NaNCO in R3m, +2.4% biaxial strain in the (0001) plane by PBEsol -> lowest Γ-point phonon frequency excluding acoustic modes (imaginary reported as negative) 108.7 1/cm, mean high-frequency relative permittivity 2.171, direction-averaged n(0) 1.474, birefringence Δn (n_e − n_o) 0.262 [measured: unstrained NaNCO (F5_1 type, R3m): refractive index = 1.389 (at 589 nm, in the basal plane)]
tetragonal Bi8NiZnRh2 in I4/mmm, no. 139 by HSE06 -> lowest Γ-point phonon frequency excluding acoustic modes (imaginary reported as negative) 40.75 1/cm
orthorhombic NbTaAs2 in Imm2, no. 44, +2.4% biaxial strain in the (001) plane by r2SCAN -> lowest Γ-point phonon frequency excluding acoustic modes (imaginary reported as negative) 126.0 1/cm
orthorhombic Mo13V3 in Amm2, no. 38 by PBEsol -> lowest Γ-point phonon frequency excluding acoustic modes (imaginary reported as negative) 118.2 1/cm